DFT results

Within hybrid DFT (HSE06), aluminium niobate (AlNbO4) (Cm) is found to have a computed band gap of 2.83 eV.